Relaxed structures from a DFT study of these cases:
- a regular Si-Si bond with added N near the interface of Si4O5N2 on Si(001)
- a regular Si-Si bond near the interface of Si4O5N2 on Si(001)

They can include metastable forms and reference structures, such as a clean host or a free molecule. Learned potentials proposed many of the starting structures, and made any amorphous part.

A periodic cell (H6N23O54Si154, net moment 1 μB), relaxed in HSE06:
237
Lattice="11.5491 0 0 0 11.5491 0 -0.5436 -0.5228 28.8671" pbc="T T T"
O 10.897 7.272 0.145
O 3.2 11.293 0.176
O 0.355 11.396 0.337
Si 4.833 11.433 0.421
Si 9.264 3.832 0.542
Si 10.264 11.421 0.529
Si 5.107 3.106 0.638
Si 2.18 3.594 0.657
Si 4.669 7.564 0.694
O 5.266 6.044 0.754
Si 9.452 7.45 0.978
N 5.189 1.429 1.073
Si 2.35 7.573 1.058
Si 1.829 11.355 1.096
O 5.637 8.356 1.717
Si 9.599 1.809 1.843
Si 9.544 9.575 1.975
Si 5.438 5.058 2.087
Si 1.801 5.528 2.058
Si 1.928 1.831 2.244
Si 9.362 5.51 2.205
Si 5.531 9.937 2.272
Si 1.828 9.433 2.371
Si 5.614 1.225 2.743
Si 11.421 1.868 3.42
Si 7.386 5.544 3.433
Si 11.387 5.561 3.427
Si 7.608 9.683 3.403
Si 7.758 1.757 3.454
Si 3.638 5.531 3.548
Si 11.347 9.456 3.512
Si 3.706 9.607 3.72
Si 3.654 1.799 3.829
Si 7.487 7.604 4.682
Si 11.356 7.501 4.812
Si 11.384 11.447 4.792
Si 7.554 3.682 4.853
Si 11.393 3.714 4.875
Si 3.717 7.539 4.853
Si 7.66 11.455 4.91
Si 3.675 3.754 5.059
Si 3.63 11.432 5.122
Si 9.403 7.531 6.131
Si 9.467 3.718 6.237
Si 1.746 7.539 6.176
Si 5.648 7.562 6.185
Si 5.68 11.43 6.247
Si 1.713 3.717 6.317
Si 5.664 3.688 6.284
Si 1.655 11.422 6.301
Si 9.539 11.425 6.262
Si 9.47 9.455 7.541
Si 1.72 1.781 7.644
Si 5.637 1.764 7.627
Si 9.483 1.792 7.613
Si 1.739 5.669 7.62
Si 5.66 5.654 7.585
Si 9.445 5.657 7.577
Si 1.707 9.459 7.559
Si 5.631 9.481 7.564
Si 3.683 1.757 8.938
Si 3.704 5.65 8.937
Si 3.657 9.496 8.878
Si 7.551 9.491 8.922
Si 11.37 9.468 8.939
Si 7.552 1.761 8.965
Si 11.378 1.783 9.003
Si 7.549 5.648 8.97
Si 11.362 5.666 8.972
Si -0.167 -0.167 10.333
Si 3.663 -0.168 10.291
Si 7.534 -0.159 10.332
Si -0.164 3.712 10.314
Si 3.69 3.686 10.268
Si 7.531 3.691 10.283
Si -0.164 7.599 10.326
Si 3.667 7.609 10.272
Si 7.543 7.595 10.301
Si 1.782 3.67 11.646
Si 5.604 3.691 11.63
Si 9.443 3.655 11.625
Si 5.59 7.672 11.62
Si 1.772 -0.169 11.699
Si 5.57 -0.157 11.665
Si 9.462 -0.152 11.695
Si 1.763 7.57 11.681
Si 9.464 7.621 11.656
Si 9.483 5.622 12.848
Si 5.54 5.701 12.842
Si 5.567 1.764 13.013
Si 1.766 5.594 12.973
Si 1.752 1.763 13.06
Si 9.447 1.77 13.056
Si 1.811 9.472 13.095
Si 5.619 9.533 13.118
Si 9.449 9.506 13.093
Si 7.514 5.781 14.035
Si -0.209 5.447 14.246
Si 3.705 5.676 14.308
Si -0.18 1.719 14.435
Si 7.482 1.73 14.376
Si 3.679 1.818 14.432
Si -0.148 9.431 14.405
Si 3.719 9.465 14.533
Si 7.555 9.637 14.522
Si 7.324 3.866 15.274
Si -0.124 7.371 15.523
Si 7.524 7.551 15.577
Si 3.613 3.812 15.739
Si -0.186 -0.221 15.805
Si 3.733 -0.092 15.812
Si -0.266 3.624 15.824
Si 3.739 7.474 15.864
Si 7.617 -0.003 16.054
Si 9.063 3.866 16.733
Si 5.622 4.45 16.788
Si 9.48 7.083 16.755
Si 5.78 6.799 16.935
Si 1.689 6.878 16.911
Si 1.745 0.202 17.011
H 1.731 1.701 17.004
Si 1.7 4.378 17.045
Si 5.573 -0.03 17.305
N 9.287 5.433 17.396
Si 9.674 -0.028 17.467
O 8.294 2.764 17.757
O 1.387 7.838 18.215
O 5.356 10.126 18.202
O 6.037 3.957 18.332
N 5.642 1.357 18.412
N 9.753 7.64 18.39
O 9.463 10.238 18.436
O 10.23 1.122 18.529
O 1.966 3.719 18.53
O 6.279 6.983 18.49
Si 6.897 2.605 18.59
Si 9.691 6.017 18.929
Si 1.838 -0.042 19.342
O 11.122 5.46 19.442
Si 9.375 8.943 19.397
Si 4.421 9.953 19.542
N 3.553 -0.091 19.594
O 3.414 8.679 19.556
Si 1.809 8.379 19.669
Si 4.531 1.333 19.769
N 1.035 1.495 19.934
Si 7.132 7.072 19.867
Si 10.861 1.321 20.029
Si 1.907 3.049 20.006
N 7.791 8.675 19.997
N 1.184 9.996 20.023
O 7.403 2.316 20.088
N 8.473 5.931 20.102
N 3.469 2.534 20.54
O 1.35 7.111 20.662
O 10.371 9.026 20.726
O 7.544 -0.295 20.808
Si 0.434 5.715 20.797
O 5.404 9.718 20.8
O 10.606 -0.014 20.89
O 10.144 2.483 20.907
O 1.31 4.305 20.948
H 6.135 6.845 20.914
Si 7.006 9.75 21.056
Si -0.104 10.187 21.149
Si 7.033 1.194 21.219
N 5.354 1.18 21.318
Si 9.002 5.648 21.705
Si 3.859 1.624 22.037
N 10.732 5.889 22.001
H 2.896 0.522 22.05
O 8.627 4.157 22.198
Si 9.239 2.67 22.262
O 7.971 1.666 22.445
O 8.081 6.692 22.529
O 7.307 9.268 22.584
O 0.536 10.352 22.637
O 5.626 7.427 23.319
Si 7.213 7.813 23.286
O 3.907 2.07 23.603
O 10.136 2.443 23.578
H 1.175 4.688 23.704
Si 10.929 6.171 23.69
O 10.772 7.746 24.073
Si 0.99 10.877 24.126
O 2.487 -0.059 24.321
H 7.071 4.388 24.303
N 0.817 5.448 24.265
O 3.207 8.07 24.284
O 9.62 5.536 24.422
O 0.022 0.53 24.582
Si 4.691 7.508 24.635
Si 3.567 1.037 24.853
Si 10.477 1.65 24.94
N 7.815 7.747 24.888
N 7.102 4.958 25.135
N 0.866 9.473 25.09
O 4.911 0.259 25.301
O 4.593 6.029 25.322
Si 8.37 6.095 25.287
Si 10.898 8.749 25.346
Si 2.175 8.469 25.491
O 9.782 9.903 25.475
O 9.212 0.909 25.626
N 5.36 8.606 25.773
Si 1.302 5.527 25.914
O 11.036 2.745 25.978
Si 7.037 8.824 25.999
N 7.263 10.541 25.987
O 3.049 1.929 26.099
Si 5.724 5.16 26.118
O 1.773 7.048 26.156
O 2.434 4.441 26.297
Si 8.884 11.007 26.264
Si 5.902 -0.093 26.552
O 2.935 9.324 26.61
N 5.075 3.692 26.718
O 10.895 7.902 26.717
Si 3.383 3.299 26.933
N 8.858 6.175 26.91
N -0.023 5.233 26.985
Si 4.427 9.053 27.129
O 6.455 1.299 27.179
Si -0.438 3.599 27.341
O 6.287 6.018 27.39
Si 10.447 6.503 27.409
O 7.416 8.377 27.519
Si 6.046 2.741 27.827
N 5.031 10.541 27.761
Si 7.612 6.798 27.915
O 9.174 11.008 27.866
O 9.785 3.582 28.228
O 4.339 7.823 28.163
O 0.614 2.838 28.289
O 7.357 3.394 28.511
N 3.128 3.051 28.644
H 1.284 7.233 28.559

A periodic cell (H6N23O54Si154, charge -1), relaxed in HSE06:
237
Lattice="11.5491 0 0 0 11.5491 0 -0.5436 -0.5228 28.8671" pbc="T T T"
O 3.146 11.33 0.102
O 10.902 7.266 0.15
O 0.333 11.414 0.345
Si 4.788 11.421 0.394
Si 10.245 11.429 0.548
Si 9.265 3.822 0.559
Si 5.11 3.078 0.676
Si 2.189 3.588 0.672
Si 4.69 7.608 0.725
O 5.283 6.081 0.778
Si 9.46 7.453 0.991
N 5.149 1.406 1.081
Si 2.365 7.584 1.065
Si 1.82 11.372 1.079
O 5.625 8.428 1.741
Si 9.579 1.81 1.871
Si 9.545 9.574 1.993
Si 5.437 5.064 2.087
Si 1.809 5.536 2.06
Si 9.359 5.511 2.213
Si 1.944 1.831 2.262
Si 5.529 10.061 2.287
Si 1.84 9.45 2.366
Si 5.606 1.005 2.741
Si 7.699 1.773 3.436
Si 11.425 1.871 3.417
Si 7.383 5.548 3.443
Si 11.392 5.565 3.428
Si 7.599 9.664 3.393
Si 11.361 9.465 3.506
Si 3.642 5.543 3.555
Si 3.714 9.633 3.714
Si 3.704 1.814 3.814
Si 7.501 7.609 4.68
Si 7.559 3.677 4.846
Si 11.36 7.51 4.81
Si 3.715 7.561 4.84
Si 11.383 11.452 4.794
Si 11.395 3.716 4.876
Si 7.662 11.459 4.883
Si 3.673 3.756 5.052
Si 3.613 11.455 5.115
Si 9.407 7.529 6.133
Si 9.466 3.723 6.235
Si 1.751 7.546 6.174
Si 5.649 7.569 6.173
Si 5.678 11.434 6.219
Si 1.718 3.725 6.316
Si 5.666 3.696 6.275
Si 1.651 11.429 6.306
Si 9.528 11.428 6.251
Si 5.63 9.492 7.55
Si 9.471 9.46 7.536
Si 1.716 1.789 7.644
Si 5.637 1.764 7.61
Si 9.485 1.793 7.607
Si 1.738 5.675 7.619
Si 5.66 5.661 7.575
Si 9.454 5.659 7.58
Si 1.704 9.464 7.558
Si 3.686 1.76 8.929
Si 3.707 5.655 8.931
Si 3.659 9.501 8.87
Si 7.548 9.496 8.912
Si 11.368 9.47 8.938
Si 7.549 1.765 8.955
Si 11.376 1.789 9.002
Si 7.549 5.653 8.964
Si 11.365 5.671 8.977
Si -0.167 -0.163 10.33
Si 3.664 -0.163 10.284
Si 7.534 -0.155 10.325
Si -0.165 3.716 10.316
Si 3.691 3.689 10.261
Si 7.529 3.695 10.276
Si -0.164 7.603 10.327
Si 3.668 7.614 10.267
Si 7.542 7.6 10.294
Si 1.784 3.672 11.643
Si 5.605 3.695 11.625
Si 9.439 3.659 11.622
Si 5.59 7.675 11.615
Si 1.774 -0.166 11.694
Si 5.57 -0.154 11.66
Si 9.46 -0.149 11.691
Si 1.765 7.574 11.679
Si 9.462 7.625 11.654
Si 9.481 5.625 12.846
Si 5.54 5.704 12.839
Si 5.567 1.767 13.009
Si 1.768 5.596 12.97
Si 1.753 1.765 13.057
Si 9.445 1.773 13.053
Si 1.812 9.475 13.093
Si 5.62 9.536 13.114
Si 9.448 9.51 13.09
Si 7.513 5.783 14.035
Si -0.209 5.45 14.242
Si 3.706 5.678 14.306
Si -0.181 1.721 14.432
Si 7.481 1.732 14.374
Si 3.68 1.82 14.43
Si -0.148 9.433 14.403
Si 3.72 9.467 14.531
Si 7.555 9.638 14.52
Si 7.324 3.867 15.275
Si -0.124 7.373 15.521
Si 7.525 7.553 15.578
Si 3.615 3.813 15.738
Si -0.188 -0.219 15.803
Si 3.734 -0.09 15.81
Si -0.266 3.626 15.82
Si 3.741 7.475 15.863
Si 7.617 -0.002 16.052
Si 9.063 3.867 16.732
Si 5.622 4.45 16.789
Si 9.481 7.084 16.755
Si 5.781 6.8 16.936
Si 1.69 6.879 16.908
Si 1.745 0.202 17.009
H 1.731 1.701 17.009
Si 1.699 4.378 17.041
Si 5.573 -0.029 17.302
N 9.289 5.434 17.397
Si 9.674 -0.028 17.467
O 8.296 2.767 17.76
O 1.388 7.836 18.215
O 5.358 10.126 18.202
O 6.037 3.956 18.335
N 5.642 1.357 18.412
N 9.754 7.64 18.392
O 9.463 10.238 18.439
O 10.228 1.122 18.532
O 1.963 3.719 18.529
O 6.283 6.982 18.492
Si 6.898 2.604 18.59
Si 9.693 6.017 18.93
Si 1.839 -0.043 19.34
O 11.124 5.461 19.445
Si 9.376 8.943 19.399
Si 4.422 9.953 19.541
N 3.554 -0.093 19.593
O 3.414 8.678 19.555
Si 1.809 8.377 19.669
Si 4.531 1.333 19.769
N 1.035 1.493 19.934
Si 7.135 7.069 19.869
Si 10.861 1.319 20.031
Si 1.907 3.048 20.004
N 7.792 8.674 19.999
N 1.185 9.994 20.023
O 7.404 2.311 20.088
N 8.476 5.927 20.102
N 3.468 2.533 20.537
O 1.352 7.11 20.663
O 10.373 9.025 20.727
O 7.542 -0.298 20.813
Si 0.435 5.714 20.802
O 5.403 9.716 20.799
O 10.606 -0.017 20.889
O 10.146 2.479 20.913
O 1.31 4.303 20.947
H 6.135 6.842 20.914
Si 7.005 9.745 21.061
Si 7.032 1.192 21.221
Si -0.101 10.187 21.153
N 5.353 1.182 21.318
Si 9.005 5.647 21.708
H 2.898 0.517 22.045
Si 3.856 1.625 22.037
N 10.734 5.887 22.005
O 8.629 4.154 22.196
Si 9.241 2.667 22.27
O 7.971 1.664 22.446
O 8.081 6.694 22.521
O 7.301 9.261 22.587
O 0.54 10.357 22.636
O 5.628 7.409 23.317
Si 7.211 7.804 23.292
O 3.891 2.081 23.596
O 10.135 2.437 23.585
H 1.137 4.642 23.721
Si 10.928 6.163 23.699
O 10.777 7.737 24.081
Si 0.993 10.875 24.133
O 2.489 -0.054 24.319
H 7.073 4.377 24.317
N 0.812 5.428 24.267
O 3.209 8.05 24.274
O 9.611 5.531 24.416
O 0.022 0.527 24.585
Si 4.694 7.491 24.638
Si 3.57 1.044 24.854
N 7.818 7.741 24.888
Si 10.475 1.644 24.953
N 7.103 4.952 25.144
N 0.87 9.465 25.083
O 4.928 0.274 25.267
O 4.597 6.014 25.326
Si 8.369 6.09 25.298
Si 10.901 8.744 25.356
Si 2.177 8.453 25.481
O 9.787 9.899 25.487
O 9.211 0.899 25.629
N 5.362 8.594 25.765
Si 1.302 5.51 25.919
O 11.031 2.74 25.988
Si 7.035 8.82 25.999
N 7.261 10.537 25.978
O 3.057 1.927 26.104
Si 5.726 5.149 26.136
O 1.767 7.034 26.139
O 2.436 4.428 26.301
Si 8.878 11 26.277
Si 5.895 -0.092 26.539
O 2.937 9.303 26.595
N 5.079 3.685 26.736
O 10.903 7.896 26.724
N 8.864 6.175 26.915
Si 3.388 3.294 26.956
N -0.023 5.225 26.987
Si 4.429 9.047 27.126
O 6.453 1.297 27.168
Si -0.434 3.592 27.358
O 6.296 6.017 27.393
Si 10.454 6.497 27.418
O 7.421 8.376 27.516
N 5.009 10.549 27.723
Si 6.044 2.725 27.854
Si 7.618 6.8 27.927
O 9.158 11.007 27.875
O 9.793 3.578 28.246
O 4.349 7.819 28.158
O 0.629 2.834 28.29
O 7.367 3.384 28.51
H 1.294 7.23 28.564
N 3.138 3.05 28.659

A periodic cell (H6N23O54Si154, charge -1), relaxed in HSE06:
237
Lattice="11.5491 0 0 0 11.5491 0 -0.5436 -0.5228 28.8671" pbc="T T T"
O 3.299 0.229 0.118
Si 4.922 0.631 0.14
O 10.933 7.31 0.149
O 0.432 11.408 0.273
Si 9.171 3.799 0.497
Si 10.34 11.446 0.495
Si 1.997 3.795 0.712
Si 4.693 8.003 0.679
Si 1.914 0.029 1.031
Si 9.497 7.485 1
Si 4.568 3.432 1.071
O 5.635 6.752 1.098
Si 2.395 7.7 1.065
O 5.362 9.343 1.299
Si 9.62 1.798 1.806
Si 5.556 5.398 2.047
Si 9.63 9.588 1.999
Si 1.802 5.678 2.123
Si 1.843 1.98 2.233
Si 9.388 5.503 2.166
Si 1.962 9.604 2.329
Si 5.65 0.692 2.389
Si 5.651 9.965 2.785
Si 7.67 1.592 3.267
Si 3.834 1.82 3.395
Si 11.386 1.852 3.432
Si 11.387 5.602 3.445
Si 7.463 5.493 3.476
Si 3.706 5.591 3.518
Si 11.464 9.507 3.493
Si 7.774 9.478 3.55
Si 3.672 9.559 3.914
Si 7.557 3.531 4.748
Si 7.591 7.472 4.809
Si 11.39 7.537 4.816
Si 11.4 11.457 4.818
Si 3.768 3.664 4.852
Si 11.41 3.711 4.853
Si 3.698 7.479 4.946
Si 7.684 11.399 4.887
Si 3.649 0.027 5.031
Si 5.682 3.638 6.202
Si 1.806 3.653 6.198
Si 9.465 3.661 6.178
Si 1.74 7.498 6.232
Si 5.673 7.531 6.212
Si 9.486 7.505 6.208
Si 5.679 11.417 6.2
Si 1.707 -0.111 6.275
Si 9.548 11.409 6.264
Si 1.73 9.467 7.54
Si 5.645 9.481 7.545
Si 5.661 1.744 7.59
Si 1.742 1.78 7.619
Si 9.504 1.775 7.606
Si 1.772 5.577 7.584
Si 5.679 5.591 7.554
Si 9.479 5.585 7.569
Si 9.485 9.452 7.566
Si 3.707 1.741 8.912
Si 7.564 1.75 8.947
Si 3.727 5.609 8.916
Si 7.566 5.616 8.948
Si -0.15 9.463 8.935
Si 3.674 9.481 8.864
Si 7.555 9.483 8.921
Si -0.145 1.772 8.989
Si -0.151 5.584 8.954
Si 3.681 7.582 10.245
Si -0.147 -0.175 10.328
Si 3.678 -0.179 10.275
Si 7.543 -0.166 10.325
Si -0.148 3.673 10.332
Si 3.707 3.658 10.261
Si 7.545 3.672 10.278
Si -0.142 7.558 10.282
Si 7.549 7.571 10.279
Si 1.802 3.644 11.649
Si 9.451 3.634 11.627
Si 5.618 3.675 11.626
Si 9.482 7.596 11.624
Si 5.599 7.65 11.604
Si 1.789 -0.179 11.692
Si 5.579 -0.166 11.657
Si 9.474 -0.162 11.684
Si 1.775 7.545 11.657
Si 9.49 5.608 12.838
Si 5.547 5.686 12.837
Si 5.573 1.751 13.012
Si 1.774 5.578 12.964
Si 1.763 1.745 13.066
Si 9.451 1.752 13.058
Si 1.819 9.453 13.077
Si 5.625 9.518 13.102
Si 9.459 9.487 13.07
Si 7.522 5.769 14.029
Si -0.204 5.438 14.239
Si 3.71 5.665 14.303
Si -0.176 1.708 14.436
Si 7.485 1.719 14.378
Si 3.687 1.809 14.436
Si -0.142 9.419 14.391
Si 3.724 9.455 14.521
Si 7.562 9.624 14.506
Si 7.325 3.857 15.274
Si -0.126 7.363 15.518
Si 7.526 7.543 15.568
Si 3.614 3.805 15.74
Si -0.186 -0.235 15.801
Si 3.736 -0.103 15.81
Si -0.27 3.618 15.821
Si 3.739 7.466 15.856
Si 7.613 -0.014 16.053
Si 9.058 3.863 16.738
Si 5.621 4.446 16.786
Si 9.477 7.082 16.756
Si 5.778 6.797 16.927
Si 1.688 6.875 16.905
Si 1.745 0.195 17.007
H 1.732 1.695 16.995
Si 1.694 4.377 17.038
Si 5.567 -0.033 17.313
N 9.277 5.432 17.399
Si 9.67 -0.035 17.462
O 8.288 2.765 17.768
O 1.382 7.833 18.211
O 5.341 10.125 18.213
O 6.03 3.954 18.334
N 5.632 1.353 18.426
N 9.736 7.643 18.394
O 9.453 10.24 18.442
O 10.224 1.12 18.521
O 1.948 3.726 18.53
O 6.271 6.994 18.483
Si 6.889 2.602 18.598
Si 9.668 6.02 18.933
Si 1.827 -0.036 19.34
O 11.096 5.461 19.45
Si 9.363 8.947 19.405
N 3.54 -0.086 19.608
O 3.395 8.683 19.562
Si 4.403 9.957 19.55
Si 1.79 8.381 19.668
Si 4.517 1.34 19.785
N 1.021 1.5 19.931
Si 7.112 7.083 19.866
Si 10.847 1.325 20.025
Si 1.888 3.058 20.006
N 7.777 8.685 20.004
N 1.166 10 20.014
O 7.392 2.314 20.098
N 8.447 5.938 20.101
N 3.45 2.548 20.538
O 1.323 7.118 20.662
O 10.36 9.034 20.733
O 7.516 -0.291 20.831
Si 0.405 5.722 20.806
O 5.383 9.72 20.808
O 10.588 -0.008 20.887
O 10.129 2.488 20.9
O 1.285 4.312 20.95
H 6.106 6.862 20.907
Si 6.984 9.75 21.07
Si 7.016 1.203 21.238
Si -0.112 10.199 21.152
N 5.335 1.211 21.341
Si 8.97 5.656 21.708
N 10.697 5.904 22.003
H 2.894 0.545 22.067
Si 3.834 1.667 22.052
O 8.603 4.161 22.188
Si 9.23 2.681 22.262
O 7.969 1.67 22.454
O 8.036 6.69 22.527
O 7.268 9.256 22.594
O 0.55 10.387 22.626
Si 7.17 7.802 23.302
O 5.59 7.406 23.358
O 3.824 2.17 23.599
O 10.137 2.481 23.572
H 1.161 4.754 23.714
Si 10.886 6.201 23.694
O 10.732 7.778 24.058
Si 0.997 10.913 24.125
O 2.476 0.01 24.346
N 0.783 5.511 24.264
O 3.202 8.068 24.341
H 7.028 4.368 24.431
O 9.578 5.563 24.43
O 0.02 0.565 24.557
Si 4.694 7.538 24.705
Si 3.542 1.131 24.869
Si 10.49 1.69 24.935
N 7.778 7.749 24.898
N 0.868 9.496 25.067
O 4.931 0.356 25.174
N 7.091 4.95 25.252
Si 8.343 6.113 25.329
Si 10.899 8.783 25.325
O 9.797 9.943 25.423
O 4.635 6.087 25.452
Si 2.172 8.511 25.533
O 9.237 0.946 25.626
N 5.35 8.739 25.743
Si 1.273 5.568 25.915
N 7.302 10.572 25.91
O -0.485 2.778 25.972
Si 7.029 8.869 25.988
O 3.066 1.985 26.163
O 2.419 4.473 26.178
O 1.746 7.093 26.195
Si 8.911 11.035 26.239
Si 5.728 5.178 26.265
Si 5.962 -0.006 26.391
O 2.912 9.456 26.601
O 10.892 7.961 26.71
O 6.607 1.396 26.901
N 5.035 3.735 26.89
N 8.854 6.26 26.935
Si 3.322 3.4 27.003
N -0.071 5.265 26.972
Si 4.425 9.236 27.109
Si 10.964 3.65 27.33
Si 10.448 6.566 27.412
O 6.316 6.031 27.518
O 7.385 8.44 27.518
N 5.056 10.753 27.667
Si 5.951 2.566 27.82
O 9.211 10.989 27.837
O 9.505 3.585 28.016
Si 7.623 6.88 27.965
O 4.32 7.89 27.996
O 0.336 2.945 28.439
H 1.303 7.33 28.572
O 7.114 3.238 28.733
N 2.897 3.495 28.671
N 4.831 1.775 28.822

A periodic cell (H6N22O54Si154), relaxed in r2SCAN:
236
Lattice="11.5491 0 0 0 11.5491 0 -0.5436 -0.5228 28.8671" pbc="T T T"
O 10.914 7.355 0.142
O 3.214 0.013 0.161
Si 4.74 0.663 0.237
O 0.377 11.344 0.323
Si 4.879 3.07 0.537
Si 9.239 3.872 0.464
Si 10.285 11.445 0.52
Si 2.095 3.727 0.636
Si 4.716 7.751 0.678
O 5.355 6.239 0.795
Si 9.471 7.495 0.995
Si 2.402 7.64 1.051
Si 1.842 11.464 1.087
O 5.699 8.682 1.571
Si 9.603 1.82 1.785
Si 5.449 5.096 1.998
Si 9.595 9.579 2.017
Si 1.813 5.602 2.066
Si 1.907 1.916 2.213
Si 9.416 5.512 2.159
Si 5.644 0.554 2.391
Si 1.932 9.503 2.356
Si 5.721 9.771 2.797
Si 7.66 1.545 3.26
Si 11.413 1.862 3.397
Si 7.428 5.419 3.379
Si 11.41 5.559 3.427
Si 3.672 5.444 3.512
Si 11.437 9.451 3.503
Si 3.805 1.571 3.562
Si 7.824 9.45 3.645
Si 3.697 9.433 3.871
Si 7.541 3.497 4.726
Si 7.578 7.386 4.783
Si 11.397 7.482 4.814
Si 11.419 11.435 4.783
Si 3.772 3.541 4.879
Si 11.416 3.684 4.854
Si 3.718 7.365 4.927
Si 7.708 11.387 4.921
Si 3.669 11.375 5.101
Si 1.802 3.605 6.21
Si 5.692 3.595 6.213
Si 9.46 3.621 6.166
Si 1.754 7.443 6.219
Si 9.482 7.425 6.189
Si 5.681 7.464 6.21
Si 5.712 11.367 6.242
Si 1.695 11.387 6.284
Si 9.583 11.391 6.267
Si 1.738 9.409 7.542
Si 9.492 9.401 7.535
Si 1.753 1.736 7.629
Si 5.667 1.708 7.61
Si 9.517 1.747 7.612
Si 1.781 5.536 7.589
Si 5.684 5.544 7.57
Si 9.48 5.533 7.576
Si 5.657 9.415 7.556
Si 3.713 1.71 8.928
Si 3.73 5.574 8.927
Si -0.151 9.415 8.925
Si 3.681 9.445 8.87
Si 7.574 9.441 8.918
Si -0.137 1.74 8.997
Si 7.577 1.716 8.956
Si -0.145 5.543 8.957
Si 7.573 5.575 8.959
Si -0.139 3.64 10.342
Si 3.71 3.629 10.276
Si 7.549 3.637 10.29
Si -0.139 7.52 10.284
Si 3.686 7.55 10.254
Si 7.559 7.536 10.284
Si -0.146 11.334 10.321
Si 3.682 11.336 10.283
Si 7.55 11.346 10.324
Si 9.457 3.609 11.636
Si 5.622 3.653 11.638
Si 5.606 7.629 11.609
Si 9.489 7.57 11.631
Si 1.788 -0.205 11.693
Si 5.585 -0.189 11.66
Si 9.478 -0.188 11.686
Si 1.805 3.622 11.662
Si 1.776 7.522 11.663
Si 9.491 5.586 12.846
Si 5.55 5.669 12.848
Si 5.575 1.729 13.019
Si 1.774 5.559 12.973
Si 1.762 1.722 13.072
Si 9.453 1.728 13.063
Si 1.818 9.434 13.082
Si 5.629 9.5 13.108
Si 9.464 9.467 13.075
Si 7.526 5.761 14.04
Si -0.205 5.427 14.248
Si 3.707 5.658 14.311
Si -0.177 1.697 14.444
Si 7.487 1.708 14.384
Si 3.687 1.796 14.443
Si -0.142 9.411 14.401
Si 3.724 9.45 14.525
Si 7.566 9.616 14.51
Si 7.323 3.847 15.281
Si -0.131 7.356 15.524
Si 7.524 7.542 15.579
Si 3.608 3.797 15.749
Si -0.184 -0.241 15.812
Si 3.74 -0.111 15.82
Si -0.273 3.609 15.832
Si 3.729 7.468 15.861
Si 7.62 -0.021 16.061
Si 9.056 3.863 16.747
Si 5.615 4.452 16.788
Si 9.475 7.087 16.767
Si 5.766 6.806 16.931
Si 1.679 6.885 16.918
Si 1.747 0.188 17.018
H 1.74 1.688 17.011
Si 1.686 4.384 17.047
Si 5.577 -0.036 17.317
N 9.255 5.435 17.408
Si 9.676 -0.025 17.472
O 8.291 2.767 17.78
O 1.368 7.859 18.213
O 5.345 10.125 18.224
O 6.03 3.976 18.34
N 5.641 1.361 18.423
N 9.742 7.646 18.407
O 10.221 1.138 18.528
O 1.935 3.743 18.542
O 6.24 7.009 18.492
O 9.473 10.249 18.456
Si 6.887 2.622 18.604
Si 9.647 6.021 18.945
Si 1.818 -0.024 19.351
Si 9.364 8.953 19.412
O 11.076 5.451 19.454
N 3.535 -0.075 19.611
O 3.389 8.693 19.579
Si 4.401 9.966 19.562
Si 1.778 8.398 19.675
Si 4.514 1.351 19.773
N 1.01 1.515 19.949
Si 7.085 7.111 19.873
Si 10.832 1.349 20.038
Si 1.877 3.073 20.017
N 7.766 8.708 19.993
N 1.149 10.015 20.023
O 7.378 2.375 20.115
N 8.418 5.963 20.113
N 3.451 2.569 20.527
O 1.308 7.129 20.663
O 7.525 -0.241 20.767
Si 0.388 5.735 20.806
O 10.345 9.044 20.755
O 5.389 9.746 20.822
O 10.568 0.017 20.907
O 10.109 2.529 20.896
H 6.087 6.901 20.922
O 1.27 4.325 20.967
Si 6.998 9.802 21.046
Si 7.014 1.235 21.231
Si -0.129 10.218 21.16
N 5.333 1.214 21.335
Si 8.94 5.705 21.723
Si 3.835 1.689 22.033
N 10.674 5.949 21.998
H 2.878 0.581 22.064
O 8.571 4.209 22.213
Si 9.208 2.728 22.258
O 7.964 1.692 22.457
O 8.025 6.759 22.556
O 7.334 9.36 22.58
O 0.549 10.404 22.631
Si 7.193 7.921 23.311
O 5.593 7.597 23.367
O 3.848 2.195 23.581
O 10.123 2.547 23.567
H 1.133 4.832 23.704
Si 10.881 6.298 23.671
O 10.718 7.882 24.023
Si 0.995 10.96 24.114
N 0.787 5.621 24.237
O 2.496 0.018 24.339
H 7.031 4.497 24.346
O 3.186 8.248 24.341
O 9.592 5.659 24.445
O 0.027 0.628 24.523
Si 4.673 7.702 24.698
Si 3.557 1.153 24.835
Si 10.505 1.756 24.918
N 7.782 7.872 24.919
N 0.837 9.583 25.107
O 4.95 0.428 25.229
N 7.064 5.09 25.163
Si 8.339 6.216 25.311
Si 10.865 8.861 25.316
O 4.573 6.221 25.384
O 9.761 10.025 25.423
Si 2.15 8.614 25.554
O 9.257 1.04 25.664
N 5.333 8.829 25.824
O -0.415 2.85 25.922
Si 1.263 5.665 25.887
Si 7.021 8.974 26.03
N 7.273 10.69 25.991
O 3.049 2.031 26.099
O 2.397 4.552 26.148
Si 5.692 5.316 26.153
O 1.754 7.174 26.192
Si 8.901 -0.425 26.259
Si 5.928 0.101 26.499
N 5.028 3.848 26.734
O 10.856 8.005 26.686
O 2.884 9.513 26.666
Si 3.33 3.458 26.87
N 8.83 6.293 26.932
N -0.055 5.33 26.967
O 6.511 1.5 27.098
Si 4.393 9.312 27.188
Si -0.513 3.695 27.292
O 6.265 6.165 27.426
Si 10.428 6.609 27.4
O 7.414 8.52 27.55
Si 5.965 2.854 27.841
N 4.989 10.859 27.752
O 9.206 -0.504 27.854
Si 7.599 6.934 27.948
O 9.591 3.6 27.993
O 4.317 8.004 28.134
O 0.413 2.947 28.379
N 2.99 3.301 28.553
O 7.212 3.511 28.65
H 1.327 7.277 28.551
